Computed values

At the PET-OMAD-S (machine-learned potential) level, the Mo-Pt compound MoPt2 (space group Immm) shows a formation enthalpy of -0.4 eV per atom.